Simulation summary

Formula & Symmetry & Case & Functional & Remark & Result \\
\hline
gas-phase dissociation Zn(allyl)Me → ZnMe + allyl & - & - & ωB97M-V//ωB97X-D3(BJ) & not checked against measurements & D_0 2.45 eV \\
2H-WSe2 & P63/mmc & Cl on Se's site next to O on Se's site, 2H polytype, at the measured lattice, charge +1, atom: O with 3 W at 2.06 to 2.07 Å, part of the defect & DFT (r2SCAN) & - & ground-state partial charge on oxygen from Bader analysis -1.12 e \\
an O vacancy in amorphous In-Ga-Zn oxide (In:Ga:Zn = 1:2:1) & - & 171-atom sample no. 5 & DD-PBE0 & a learned potential made the glass; not checked against measurements; corrected for the glass's own relaxation & effective long-range hopping barrier with the deepest site as energy zero, charge +2 1.69 eV \\
O_i in a melt-quenched a-InGaZnO$_{4}$ model, dT/dt = -270 K/ps during the quench & - & at a site where it rests at charge 0 as a peroxide ion, with O bonded to Ga at 1.95 Å, Zn at 2.02 Å, and O bonded to Zn at 1.95 Å, In at 2.15 Å, Fermi level at the conduction band minimum, against ½O2 & DD-PBE0 & a learned potential made the glass; not checked against measurements, and a related check on crystals missed; a single hole may be bound too weakly; one site in one model & formation energy of the defect in the -1 charge state -0.39 eV \\